Computed values

When a K2Fe(SO4)F3(110) slab (Pbcn, #60) (outermost layer half a layer of O, subsurface K, from the bulk band edges) is calculated with hybrid DFT (HSE06), the ionization potential (IP) is 7.32 eV.

When the (10-10) surface of Ho(OH)3 (P63/m) (ending in O over 2 H, from the bulk band edges) is calculated with hybrid DFT (HSE06) (remark: 4f levels left out), the ionization potential (IP) is 6.57 eV.

When a CaFe2Si4O12(11-1) slab (C2, #5) (outermost layer 0.5 Ca (out of CaO), subsurface O, from the bulk band edges) is calculated with hybrid DFT (HSE06), the ionization potential (IP) is 7.79 eV.

When an InAl3P4(210) slab (P-43m, #215) (outermost layer half a layer of Al, subsurface P, Al (out of InAl) and P, from the bulk band edges) is calculated with hybrid DFT (HSE06), the ionization potential (IP) is 6.39 eV.

We ran hybrid DFT (HSE06) on a Ca3Zr2O7(311) slab (Cmcm, #63) (outermost layer half a layer of O, subsurface 2 Ca, half a layer of O and O, from the bulk band edges) and found that its ionization potential (IP) is 6.25 eV.

When the (11-20) surface of TlMnAs3S6 (P31c) (ending in S over As, S, S (out of AsS), As and TlMnS, from the bulk band edges) is calculated with DFT (r2SCAN), the ionization potential (IP) is 5.66 eV.

We ran DFT (r2SCAN) on a Ca2SnO4(110) slab (Pbam, #55) (outermost layer Ca, subsurface O, from the bulk band edges) and found that its ionization potential (IP) is 4.74 eV.

We ran hybrid DFT (HSE06) on a W2MoSe6(0001) slab (P3m1, #156) (outermost layer Se, subsurface W, Se, Se, W, Se and Se, from the bulk band edges) and found that its ionization potential (IP) is 5.25 eV.

When a MgNi2O4(001) slab (I4_1/a, #88) (outermost layer Mg, subsurface 2 O, from the bulk band edges) is calculated with hybrid DFT (HSE06), the ionization potential (IP) is 5.63 eV.

When a Sr8Bi4OF2(101) slab (I4/mmm, #139) (outermost layer SrO, subsurface Sr, from the bulk band edges) is calculated with hybrid DFT (HSE06), the ionization potential (IP) is 2.59 eV.

When a CaSn2N2(0001) slab (R-3m, #166) (outermost layer Sn, subsurface N, from the bulk band edges) is calculated with r2SCAN+rVV10, the ionization potential (IP) is 5.47 eV.

When an AgScSnS4(001) slab (Imma, #74) (outermost layer Ag, subsurface 2 S, from the bulk band edges) is calculated with hybrid DFT (HSE06), the ionization potential (IP) is 5.98 eV.

We ran DFT (r2SCAN) on a Cu2ZnSiTe3S(010) slab (Cm, #8) (outermost layer Te, subsurface Cu, from the bulk band edges) and found that its ionization potential (IP) is 4.99 eV.

When the (001) surface of Ca5FeSi6O18 (P-1) (ending in Si over 2 O, from the bulk band edges) is calculated with hybrid DFT (HSE06), the ionization potential (IP) is 5.87 eV.

We ran r2SCAN+U on a cubic RbMnCl3(100) slab (outermost layer half a layer of RbCl, subsurface MnCl2, from the bulk band edges) and found that its ionization potential (IP) is 6.34 eV.

We ran DFT (r2SCAN) on a layered LiRhO2(10-14) slab (outermost layer LiRhO2, subsurface LiRhO2, from the bulk band edges) and found that its ionization potential (IP) is 4.47 eV.

We ran DFT (r2SCAN) on a Ga3AlP4(102) slab (I-42m, #121) (outermost layer Ga3AlP4, subsurface Ga3AlP4, from the bulk band edges) and found that its ionization potential (IP) is 5.64 eV.

We ran hybrid DFT (HSE06) on the (101) surface of RbBaPS4 (Pnma) (ending in Rb over 2 S, from the bulk band edges) and found that its ionization potential (IP) is 5.37 eV.

We ran r2SCAN+U on a BaFeF4(100) slab (Cmc2_1, #36) (outermost layer half a layer of BaFeF4, subsurface BaFeF4, from the bulk band edges) and found that its ionization potential (IP) is 3.89 eV.

We ran r2SCAN+rVV10 on the (010) surface of C14H13AgBF4N5 (P-1) (ending in H (out of HF) over F, F (out of HF) and H, from the bulk band edges) and found that its ionization potential (IP) is 5.77 eV.

When a Li4UO5(110) slab (I4/m, #87) (outermost layer Li, subsurface O, from the bulk band edges) is calculated with hybrid DFT (HSE06), the ionization potential (IP) is 6.59 eV.

We ran DFT (r2SCAN) on a Ba4ZrO6(10-11) slab (R-3c, #167) (outermost layer O, subsurface 2 Ba, from the bulk band edges) and found that its ionization potential (IP) is 3.31 eV.

We ran hybrid DFT (HSE06) on an Ag2In2TeSe3(001) slab (C2, #5) (outermost layer Se, subsurface In, from the bulk band edges) and found that its ionization potential (IP) is 5.95 eV.

We ran hybrid DFT (HSE06) on the (011) surface of SbO(AsO4) (P2_12_12_1, #19) (outermost layer O, subsurface O, As and O, from the bulk band edges) and found that its ionization potential (IP) is 9.78 eV.